formula, space group, case, theory, remark, surface energy γ [J m⁻²]
SrNiO3 (strontium nickel oxide), No. 186, "(10-10) surface plane, 4.6 Å thick film", GGA-PBEsol, -, 0.67
Hf4GePN2, P-6m2, "(11-20) surface, 6.6 Å film", PET-MAD-S 1.6 (machine-learned potential), -, 2.05
CaCoPdGe2, I-4m2, "(100) surface, 8.1 Å film", GGA-PBEsol, -, 1.30
MgCdZn2Te4 (magnesium cadmium zinc telluride), No. 156, "(11-20) surface plane, 6.6 Å thick film", GGA-PBEsol, -, 0.28
CoNi3Si4 (cobalt nickel silicide), No. 26, "(010) surface plane, 11.3 Å thick film", BLYP, doubtful: it includes the strain energy of another functional's geometry, 2.18
Cu3InSe4 (copper indium selenide), No. 121, "(100) surface plane, 5.6 Å thick film", HISS, doubtful: it includes the strain energy of another functional's geometry, 0.63
hexagonal B2Ta(11-20), -, 4.6 Å thick film, BLYP, doubtful: it includes the strain energy of another functional's geometry, 1.72
LaAgF4 (lanthanum silver fluoride), No. 123, "(101) surface plane, 6.6 Å thick film", SG4, doubtful: it includes the strain energy of another functional's geometry, 0.30
CsF6I(11-20), No. 148, 12.2 Å thick film, GGA-PBEsol, -, 0.05
LaBiTe (lanthanum bismuth telluride), No. 62, "(100) surface plane, 12.0 Å thick film", PET-OMAD-S (machine-learned potential), -, 0.82
AgInSeTe, Cc, "(010) surface, 13.3 Å film", LAK, doubtful: it includes the strain energy of another functional's geometry, 0.32
intermetallic RhCu2Al3(101), No. 123, 11.4 Å thick film, MACE-MPA-0 (machine-learned potential), -, 1.44
BaCoSi, P4/nmm, "(100) surface, 9.7 Å film", GGA-PBEsol, -, 0.97
Au3In, Pmmn, "(001) surface, 10.3 Å film", optB88-vdW, doubtful: it includes the strain energy of another functional's geometry, 0.72
CaNi2P4 (calcium nickel phosphide), No. 70, "(100) surface plane, 5.1 Å thick film", HSE06, doubtful: it includes the strain energy of another functional's geometry, 0.83
Sc4Ir2Si, R-3m, "(11-20) surface, 11.3 Å film", MACE-MPA-0 (machine-learned potential), -, 1.19
intermetallic Ta3Cr(110), No. 123, 8.9 Å thick film, PET-OMat-S (machine-learned potential), -, 2.37
RhIr2Te6, C2/m, "(110) surface, 7.9 Å film", HSE06, doubtful: it includes the strain energy of another functional's geometry, 1.10
CdGeO3(001), No. 15, 7.9 Å thick film, PBEsol+D3(BJ), doubtful: it includes the strain energy of another functional's geometry, 1.27
intermetallic Mg4Ag3(100), No. 139, 6.6 Å thick film, MACE-MPA-0 (machine-learned potential), -, 0.91
intermetallic HfNb2Mo8(001), No. 12, 13.7 Å thick film, MACE-MPA-0 (machine-learned potential), -, 2.85
BaSn2O3 (barium tin oxide), No. 74, "(001) surface plane, 15.4 Å thick film", HSE06, doubtful: it includes the strain energy of another functional's geometry, 0.21
GaSnBi, I4mm, "(110) surface, 12.2 Å film", HISS+SOC, doubtful: it includes the strain energy of another functional's geometry, 0.28
intermetallic Mg2AuAg(110), No. 225, 13.8 Å thick film, r²SCAN, -, 0.96